Q: What does r2SCAN+rVV10 give for the orthorhombic V₂C(010)/cubic LuRh₂(111) interface, fit 2?
A: The separation work is 4.45 J m⁻², the shortest nearest-neighbor distance across the interface is 2.07 Å and the contact potential across the interface is -1.70 eV.

Q: What does r2SCAN give for the (011) surface of YTaN2 [Pnma]?
A: The electron work function is 2.42 eV.